{"compound": "gaseous Mo(CO)3(PMe3)⁺", "system": "doublet, cation of: tricarbonyl(trimethylphosphine)molybdenum", "method": "ωB97X-D3(BJ)", "shortest center-to-ligand Mo-C distance [Å]": 1.985, "longest center-to-ligand Mo–C distance [Å]": 2.059, "Mo–P distance [Å]": 2.389, "C-Mo-C bond angle (min.) [°]": 90, "largest angle subtended at Mo by two C atoms [°]": 179, "C-Mo-P bond angle (min.) [°]": 85}
{"compound": "amorphous InGaZnO4 (cooled at 3 K/ps)", "system": "Zn atom (bonded to 4 O; 3.33 Å from the defect) at an O vacancy (charge 0; the missing O was bonded to 3 Ga; nearest metals Ga at 1.7 Å, Ga at 1.9 Å, Ga at 2.4 Å, Ga at 2.8 Å and Zn at 3.3 Å)", "method": "HSE06 on r2SCAN geometries", "remark": "such values missed their lab check; a learned potential made the glass", "zinc-67 quadrupolar coupling C_Q [MHz]": 17.3}
{"compound": "pristine In–O bond near the a-Al2O3/bixbyite In2O3(001) interface", "system": "0.6 Å into the bixbyite In2O3 from interface 2, total charge 0, reaction: In-O + H2O → In-OH + H-O", "method": "HISS", "remark": "one path at one site in one model; not checked against measurements", "ETS − E(site⁰) − E(H2O, gas) [eV]": 1.22, "relative energy of the final state (zero: separated neutral site and H2O gas molecule) [eV]": 0.91}
{"compound": "amorphous gallium-zinc oxide (2:1 Ga:Zn)", "system": "O atom (bonded to 2 Ga and 1 Zn; 3.94 Å from the defect) at an O vacancy (charge 0; the missing O was bonded to 2 Ga and 1 Zn; nearest metals Ga at 1.5 Å, Ga at 1.7 Å, Zn at 2.2 Å, Ga at 3.2 Å and Ga at 3.3 Å)", "method": "LAK on r2SCAN geometries", "remark": "such values missed their lab check; a learned potential made the glass", "¹⁷O quadrupole coupling C_Q (eQV_zz/h) [MHz]": 4.64}